Computed values

- indium gallium oxide (amorphous, 1 In per 1 Ga), O atom (of a hydroxyl; neighbours Ga at 1.95 Å (which has 5 O), In at 2.16 Å (5 O); H at 0.975 Å; 0.98 Å from the defect) at interstitial H (charge +1; as a hydroxyl; nearest metals Ga at 2.4 Å, Ga at 2.4 Å, In at 2.8 Å, In at 2.9 Å and Ga at 3.0 Å), spectrum broadened by 1 eV, photon energies calibrated using the experimental ZnO peak: LAK with a full core hole on r²SCAN geometries (remark: such values missed their lab check; a learned potential made the glass; includes a lasting rearrangement of the glass) onset energy of the oxygen K-edge NEXAFS spectrum at the 0.25 Mb level 533.44 eV, intensity-weighted mean energy of the O K-edge absorption (528–548 eV) 539.64 eV, energy position of peak 1 of 2 in the O K-edge X-ray absorption near-edge structure 535.1 eV, E_peak (O K-edge XAS, 2nd of 2 peaks) 540.3 eV
- indium zinc oxide (amorphous, 1 In per 1 Zn), O atom (neighbours Zn at 1.96 Å (which has 4 O), Zn at 1.98 Å (4 O), In at 2.09 Å (5 O), In at 2.28 Å (6 O)), quenched sample no. 7, free of defects, convolved with a 1 eV broadening function, energies calibrated on the observed peak of ZnO: LAK with a full core hole on r²SCAN geometries (remark: such values missed their lab check; a learned potential made the glass) onset energy of the oxygen K-edge NEXAFS spectrum at the 0.25 Mb level 531.87 eV, intensity-weighted mean energy of the O K-edge absorption (528–548 eV) 538.40 eV, energy position of peak 1 of 3 in the O K-edge X-ray absorption near-edge structure 533.7 eV, E_peak (O K-edge XAS, 2nd of 3 peaks) 537.2 eV, energy of the 3rd of 3 peaks in the O K-edge XAS spectrum 543.3 eV
- indium gallium oxide (amorphous, 1 In per 2 Ga), O atom (neighbours Ga at 1.88 Å (which has 5 O), In at 2.11 Å (6 O), In at 2.14 Å (6 O), In at 2.43 Å (6 O)), quenched sample no. 4, free of defects, convolved with a 1 eV broadening function, energies calibrated on the observed peak of ZnO: LAK with a full core hole on r²SCAN geometries (remark: such values missed their lab check; a learned potential made the glass) onset energy of the oxygen K-edge NEXAFS spectrum at the 0.25 Mb level 532.57 eV, intensity-weighted mean energy of the O K-edge absorption (528–548 eV) 538.50 eV, energy position of peak 1 of 3 in the O K-edge X-ray absorption near-edge structure 534.5 eV, E_peak (O K-edge XAS, 2nd of 3 peaks) 540.2 eV, energy of the 3rd of 3 peaks in the O K-edge XAS spectrum 542.4 eV
- amorphous InGaZnO_x (In/Ga/Zn molar ratio 1/3/2), O atom (neighbours Zn at 1.92 Å (which has 4 O), Zn at 1.93 Å (4 O), In at 2.05 Å (6 O)), quenched sample no. 6, free of defects, convolved with a 1 eV broadening function, energies calibrated on the observed peak of ZnO: LAK with a full core hole on r²SCAN geometries (remark: such values missed their lab check; a learned potential made the glass) onset energy of the oxygen K-edge NEXAFS spectrum at the 0.25 Mb level 531.52 eV, intensity-weighted mean energy of the O K-edge absorption (528–548 eV) 538.14 eV, energy position of peak 1 of 3 in the O K-edge X-ray absorption near-edge structure 534.2 eV, E_peak (O K-edge XAS, 2nd of 3 peaks) 538.7 eV, energy of the 3rd of 3 peaks in the O K-edge XAS spectrum 540.4 eV
- amorphous InGaZnO_x (In/Ga/Zn molar ratio 3/2/1), O atom (neighbours Ga at 1.88 Å (which has 4 O), In at 2.09 Å (6 O), In at 2.28 Å (5 O)), quenched sample no. 5, free of defects, convolved with a 1 eV broadening function, energies calibrated on the observed peak of ZnO: LAK with a full core hole on r²SCAN geometries (remark: such values missed their lab check; a learned potential made the glass) onset energy of the oxygen K-edge NEXAFS spectrum at the 0.25 Mb level 531.55 eV, intensity-weighted mean energy of the O K-edge absorption (528–548 eV) 538.02 eV, energy position of peak 1 of 2 in the O K-edge X-ray absorption near-edge structure 533.5 eV, E_peak (O K-edge XAS, 2nd of 2 peaks) 536.7 eV
- amorphous InGaZnO_x (In/Ga/Zn molar ratio 1/1/2), O atom (neighbours Ga at 1.85 Å (which has 5 O), In at 2.10 Å (5 O), In at 2.15 Å (6 O), Zn at 2.38 Å (5 O)), quenched sample no. 5, free of defects, convolved with a 1 eV broadening function, energies calibrated on the observed peak of ZnO: r²SCAN with half a core hole (remark: such values missed their lab check; a learned potential made the glass) onset energy of the oxygen K-edge NEXAFS spectrum at the 0.25 Mb level 532.07 eV, intensity-weighted mean energy of the O K-edge absorption (528–548 eV) 538.75 eV, energy position of peak 1 of 2 in the O K-edge X-ray absorption near-edge structure 537.3 eV, E_peak (O K-edge XAS, 2nd of 2 peaks) 539.2 eV
- indium zinc oxide (amorphous, 2 In per 1 Zn), O atom (neighbours In at 2.11 Å (which has 5 O), In at 2.13 Å (5 O), In at 2.32 Å (5 O), In at 2.33 Å (6 O)), quenched sample no. 3, free of defects, convolved with a 1 eV broadening function, energies calibrated on the observed peak of ZnO: r²SCAN with half a core hole (remark: such values missed their lab check; a learned potential made the glass) onset energy of the oxygen K-edge NEXAFS spectrum at the 0.25 Mb level 531.42 eV, intensity-weighted mean energy of the O K-edge absorption (528–548 eV) 538.11 eV, energy position of peak 1 of 3 in the O K-edge X-ray absorption near-edge structure 533.4 eV, E_peak (O K-edge XAS, 2nd of 3 peaks) 536.2 eV, energy of the 3rd of 3 peaks in the O K-edge XAS spectrum 541.7 eV
- amorphous In-Ga-Zn oxide (In:Ga:Zn = 2:1:2), O atom (neighbours Zn at 2.04 Å (which has 5 O), Zn at 2.04 Å (5 O), In at 2.11 Å (5 O), In at 2.13 Å (6 O)), defect-free, quenched sample 5, 1 eV broadening, energy scale calibrated to ZnO's measured peak: r²SCAN with half a core hole (remark: such values missed their lab check; a learned potential made the glass) onset energy of the oxygen K-edge NEXAFS spectrum at the 0.25 Mb level 531.70 eV, intensity-weighted mean energy of the O K-edge absorption (528–548 eV) 538.63 eV, energy position of peak 1 of 4 in the O K-edge X-ray absorption near-edge structure 533.2 eV, E_peak (O K-edge XAS, 2nd of 4 peaks) 535.8 eV, energy of the 3rd of 4 peaks in the O K-edge XAS spectrum 540.2 eV, E_peak (O K-edge XAS, peak 4 of 4) 543.0 eV
- amorphous-phase In₂O₃, O atom (neighbours In at 2.10 Å (which has 6 O), In at 2.24 Å (6 O), In at 2.31 Å (6 O), In at 2.31 Å (6 O)), quenched sample no. 5, free of defects, convolved with a 1 eV broadening function, energies calibrated on the observed peak of ZnO: r²SCAN with half a core hole (remark: such values missed their lab check; a learned potential made the glass) onset energy of the oxygen K-edge NEXAFS spectrum at the 0.25 Mb level 531.42 eV, intensity-weighted mean energy of the O K-edge absorption (528–548 eV) 538.17 eV, energy position of peak 1 of 2 in the O K-edge X-ray absorption near-edge structure 533.6 eV, E_peak (O K-edge XAS, 2nd of 2 peaks) 537.6 eV
- amorphous InGaZnO_x (In/Ga/Zn molar ratio 2/1/3), O atom (neighbours Zn at 1.89 Å (which has 3 O), Ga at 1.90 Å (5 O), In at 2.12 Å (6 O)), quenched sample no. 7, free of defects, convolved with a 1 eV broadening function, energies calibrated on the observed peak of ZnO: r²SCAN with a full core hole (remark: such values missed their lab check; a learned potential made the glass) onset energy of the oxygen K-edge NEXAFS spectrum at the 0.25 Mb level 531.75 eV, intensity-weighted mean energy of the O K-edge absorption (528–548 eV) 538.52 eV, energy position of peak 1 of 4 in the O K-edge X-ray absorption near-edge structure 533.1 eV, E_peak (O K-edge XAS, 2nd of 4 peaks) 536.3 eV, energy of the 3rd of 4 peaks in the O K-edge XAS spectrum 538.3 eV, E_peak (O K-edge XAS, peak 4 of 4) 546.9 eV
- low-density a-InGaZnO₄ model with ρ = 5.53 g·cm⁻³, O atom (neighbours Zn at 1.89 Å (which has 4 O), Zn at 1.94 Å (4 O), In at 2.19 Å (6 O), In at 2.21 Å (5 O)), quenched sample no. 5, free of defects, convolved with a 1 eV broadening function, energies calibrated on the observed peak of ZnO: r²SCAN with half a core hole (remark: such values missed their lab check; a learned potential made the glass) onset energy of the oxygen K-edge NEXAFS spectrum at the 0.25 Mb level 531.52 eV, intensity-weighted mean energy of the O K-edge absorption (528–548 eV) 538.89 eV, energy position of peak 1 of 3 in the O K-edge X-ray absorption near-edge structure 534.4 eV, E_peak (O K-edge XAS, 2nd of 3 peaks) 537.2 eV, energy of the 3rd of 3 peaks in the O K-edge XAS spectrum 541.2 eV
- amorphous In-Ga-Zn oxide (In:Ga:Zn = 2:3:1), O atom (neighbours Ga at 1.76 Å (which has 3 O), In at 2.06 Å (6 O), Zn at 2.17 Å (5 O); 3.11 Å from the defect) at an O vacancy (charge +2; the missing O was bonded to 2 In and 2 Ga; nearest metals Ga at 2.4 Å, In at 2.5 Å, Ga at 2.6 Å, In at 2.9 Å and In at 3.6 Å), 1 eV broadening, energy scale calibrated to ZnO's measured peak: r²SCAN with a full core hole (remark: such values missed their lab check; a learned potential made the glass) onset energy of the oxygen K-edge NEXAFS spectrum at the 0.25 Mb level 530.45 eV, intensity-weighted mean energy of the O K-edge absorption (528–548 eV) 538.60 eV, energy position of peak 1 of 5 in the O K-edge X-ray absorption near-edge structure 530.9 eV, E_peak (O K-edge XAS, 2nd of 5 peaks) 534.2 eV, energy of the 3rd of 5 peaks in the O K-edge XAS spectrum 535.8 eV, E_peak (O K-edge XAS, peak 4 of 5) 537.8 eV
- amorphous-phase Ga₂O₃, O atom (of a hydroxyl; neighbours Ga at 1.87 Å (which has 4 O), Ga at 2.22 Å (5 O); H at 0.969 Å; 0.97 Å from the defect) at interstitial H (charge +1; as a hydroxyl; nearest metals Ga at 2.4 Å, Ga at 2.7 Å, Ga at 3.1 Å, Ga at 3.3 Å and Ga at 3.3 Å), spectrum broadened by 1 eV, photon energies calibrated using the experimental ZnO peak: r²SCAN with a full core hole (remark: such values missed their lab check; a learned potential made the glass) onset energy of the oxygen K-edge NEXAFS spectrum at the 0.25 Mb level 533.24 eV, intensity-weighted mean energy of the O K-edge absorption (528–548 eV) 539.18 eV, energy position of peak 1 of 4 in the O K-edge X-ray absorption near-edge structure 535.4 eV, E_peak (O K-edge XAS, 2nd of 4 peaks) 538.6 eV, energy of the 3rd of 4 peaks in the O K-edge XAS spectrum 540.5 eV, E_peak (O K-edge XAS, peak 4 of 4) 545.5 eV
- amorphous In-Zn oxide (In:Zn = 1:2), O atom (neighbours Zn at 1.98 Å (which has 4 O), In at 2.18 Å (5 O), In at 2.23 Å (6 O), Zn at 2.24 Å (3 O); 3.2 Å from the defect) at an O vacancy (charge 0; the missing O was bonded to 3 Zn; nearest metals Zn at 1.5 Å, Zn at 1.7 Å, Zn at 1.7 Å, Zn at 2.9 Å and Zn at 3.2 Å), 1 eV broadening, energy scale calibrated to ZnO's measured peak: r²SCAN with half a core hole (remark: such values missed their lab check; a learned potential made the glass) onset energy of the oxygen K-edge NEXAFS spectrum at the 0.25 Mb level 531.35 eV, intensity-weighted mean energy of the O K-edge absorption (528–548 eV) 538.18 eV, energy position of peak 1 of 2 in the O K-edge X-ray absorption near-edge structure 533.3 eV, E_peak (O K-edge XAS, 2nd of 2 peaks) 545.9 eV
- indium gallium oxide (amorphous, 1 In per 5 Ga), O atom (of a hydroxyl; neighbours Ga at 1.87 Å (which has 5 O), In at 2.19 Å (5 O); H at 0.978 Å; 0.98 Å from the defect) at interstitial H (charge +1; as a hydroxyl; nearest metals Ga at 2.4 Å, Ga at 2.5 Å, In at 2.7 Å, Ga at 2.8 Å and Ga at 3.0 Å), spectrum broadened by 1 eV, photon energies calibrated using the experimental ZnO peak: r²SCAN with half a core hole (remark: such values missed their lab check; a learned potential made the glass) onset energy of the oxygen K-edge NEXAFS spectrum at the 0.25 Mb level 534.15 eV, intensity-weighted mean energy of the O K-edge absorption (528–548 eV) 540.13 eV, E_peak of the O K-edge absorption (single peak) 539.7 eV
- amorphous InGaZnO_x (In/Ga/Zn molar ratio 5/1/6), mean spectrum of 8 random O atoms, quenched sample no. 6, free of defects, convolved with a 1 eV broadening function, energies calibrated on the observed peak of ZnO: LAK with a full core hole on r²SCAN geometries (remark: such values missed their lab check; a learned potential made the glass) onset energy of the oxygen K-edge NEXAFS spectrum at the 0.25 Mb level 531.71 eV, intensity-weighted mean energy of the O K-edge absorption (528–548 eV) 538.36 eV, E_peak of the O K-edge absorption (single peak) 534.0 eV
- amorphous Ga-Zn oxide (Ga:Zn = 1:5), O atom (neighbours Ga at 1.83 Å (which has 4 O), Zn at 2.04 Å (4 O), Zn at 2.08 Å (4 O), Zn at 2.23 Å (5 O); 3.88 Å from the defect) at an O vacancy (charge +2; the missing O was bonded to 4 Zn; nearest metals Zn at 1.6 Å, Zn at 1.9 Å, Zn at 2.2 Å, Zn at 2.5 Å and Zn at 3.1 Å), 1 eV broadening, energy scale calibrated to ZnO's measured peak: r²SCAN with half a core hole (remark: such values missed their lab check; a learned potential made the glass; includes a lasting rearrangement of the glass) onset energy of the oxygen K-edge NEXAFS spectrum at the 0.25 Mb level 532.08 eV, intensity-weighted mean energy of the O K-edge absorption (528–548 eV) 538.80 eV, energy position of peak 1 of 4 in the O K-edge X-ray absorption near-edge structure 534.4 eV, E_peak (O K-edge XAS, 2nd of 4 peaks) 536.4 eV, energy of the 3rd of 4 peaks in the O K-edge XAS spectrum 538.9 eV, E_peak (O K-edge XAS, peak 4 of 4) 541.1 eV
- amorphous InGaZnO_x (In/Ga/Zn molar ratio 1/3/6), O atom (neighbours Zn at 1.95 Å (which has 4 O), Zn at 1.99 Å (4 O), Zn at 2.01 Å (4 O), Zn at 2.11 Å (4 O)), quenched sample no. 6, free of defects, convolved with a 1 eV broadening function, energies calibrated on the observed peak of ZnO: r²SCAN with half a core hole (remark: such values missed their lab check; a learned potential made the glass) onset energy of the oxygen K-edge NEXAFS spectrum at the 0.25 Mb level 531.97 eV, intensity-weighted mean energy of the O K-edge absorption (528–548 eV) 538.67 eV, energy position of peak 1 of 3 in the O K-edge X-ray absorption near-edge structure 534.5 eV, E_peak (O K-edge XAS, 2nd of 3 peaks) 536.7 eV, energy of the 3rd of 3 peaks in the O K-edge XAS spectrum 546.1 eV
- amorphous InGaZnO_x (In/Ga/Zn molar ratio 1/4/1), O atom (neighbours Ga at 1.89 Å (which has 4 O), Ga at 1.90 Å (5 O), In at 2.18 Å (6 O)), quenched sample no. 1, free of defects, convolved with a 1 eV broadening function, energies calibrated on the observed peak of ZnO: LAK with a full core hole on r²SCAN geometries (remark: such values missed their lab check; a learned potential made the glass) onset energy of the oxygen K-edge NEXAFS spectrum at the 0.25 Mb level 532.88 eV, intensity-weighted mean energy of the O K-edge absorption (528–548 eV) 538.56 eV, energy position of peak 1 of 3 in the O K-edge X-ray absorption near-edge structure 534.8 eV, E_peak (O K-edge XAS, 2nd of 3 peaks) 537.6 eV, energy of the 3rd of 3 peaks in the O K-edge XAS spectrum 539.0 eV
- indium gallium oxide (amorphous, 2 In per 1 Ga), O atom (neighbours Ga at 1.99 Å (which has 4 O), In at 2.16 Å (5 O), In at 2.20 Å (5 O), In at 2.28 Å (4 O); 3.99 Å from the defect) at an O vacancy (charge 0; the missing O was bonded to 3 In; nearest metals In at 1.7 Å, In at 2.0 Å, In at 2.2 Å, In at 3.2 Å and In at 3.3 Å), spectrum broadened by 1 eV, photon energies calibrated using the experimental ZnO peak: r²SCAN with half a core hole (remark: such values missed their lab check; a learned potential made the glass) onset energy of the oxygen K-edge NEXAFS spectrum at the 0.25 Mb level 531.44 eV, intensity-weighted mean energy of the O K-edge absorption (528–548 eV) 538.27 eV, energy position of peak 1 of 2 in the O K-edge X-ray absorption near-edge structure 535.7 eV, E_peak (O K-edge XAS, 2nd of 2 peaks) 540.2 eV
- amorphous InGaZnO_x (In/Ga/Zn molar ratio 10/1/1), O atom (neighbours Ga at 1.86 Å (which has 4 O), In at 2.03 Å (5 O), In at 2.10 Å (6 O)), quenched sample no. 7, free of defects, convolved with a 1 eV broadening function, energies calibrated on the observed peak of ZnO: LAK with a full core hole on r²SCAN geometries (remark: such values missed their lab check; a learned potential made the glass) onset energy of the oxygen K-edge NEXAFS spectrum at the 0.25 Mb level 531.60 eV, intensity-weighted mean energy of the O K-edge absorption (528–548 eV) 538.49 eV, energy position of peak 1 of 2 in the O K-edge X-ray absorption near-edge structure 533.5 eV, E_peak (O K-edge XAS, 2nd of 2 peaks) 538.7 eV
- indium zinc oxide (amorphous, 1 In per 5 Zn), O atom (neighbours Zn at 1.99 Å (which has 5 O), Zn at 2.00 Å (4 O), Zn at 2.01 Å (4 O), Zn at 2.03 Å (4 O)), quenched sample no. 3, free of defects, convolved with a 1 eV broadening function, energies calibrated on the observed peak of ZnO: LAK with a full core hole on r²SCAN geometries (remark: such values missed their lab check; a learned potential made the glass) onset energy of the oxygen K-edge NEXAFS spectrum at the 0.25 Mb level 532.01 eV, intensity-weighted mean energy of the O K-edge absorption (528–548 eV) 538.31 eV, energy position of peak 1 of 3 in the O K-edge X-ray absorption near-edge structure 536.2 eV, E_peak (O K-edge XAS, 2nd of 3 peaks) 542.8 eV, energy of the 3rd of 3 peaks in the O K-edge XAS spectrum 544.8 eV
- amorphous In-Ga-Zn oxide (In:Ga:Zn = 2:1:1), O atom (neighbours Ga at 1.82 Å (which has 4 O), In at 2.13 Å (6 O), In at 2.31 Å (5 O); 2.36 Å from the defect) at an O vacancy (charge 0; the missing O was bonded to 2 Ga and 1 Zn; nearest metals Ga at 1.4 Å, Ga at 1.5 Å, Zn at 2.1 Å, Ga at 2.8 Å and Ga at 3.7 Å), 1 eV broadening, energy scale calibrated to ZnO's measured peak: r²SCAN with a full core hole (remark: such values missed their lab check; a learned potential made the glass) onset energy of the oxygen K-edge NEXAFS spectrum at the 0.25 Mb level 531.97 eV, intensity-weighted mean energy of the O K-edge absorption (528–548 eV) 538.38 eV, E_peak of the O K-edge absorption (single peak) 534.2 eV
- amorphous InGaZnO_x (In/Ga/Zn molar ratio 3/1/2), O atom (neighbours Ga at 1.84 Å (which has 4 O), Zn at 1.95 Å (4 O), Ga at 1.96 Å (5 O); 2.96 Å from the defect) at an O vacancy (charge 0; the missing O was bonded to 1 In, 1 Ga and 2 Zn; nearest metals In at 1.4 Å, Zn at 1.8 Å, Zn at 2.6 Å, Ga at 3.0 Å and Ga at 3.6 Å), spectrum broadened by 1 eV, photon energies calibrated using the experimental ZnO peak: r²SCAN with a full core hole (remark: such values missed their lab check; a learned potential made the glass) onset energy of the oxygen K-edge NEXAFS spectrum at the 0.25 Mb level 532.25 eV, intensity-weighted mean energy of the O K-edge absorption (528–548 eV) 538.61 eV, energy position of peak 1 of 2 in the O K-edge X-ray absorption near-edge structure 534.7 eV, E_peak (O K-edge XAS, 2nd of 2 peaks) 537.8 eV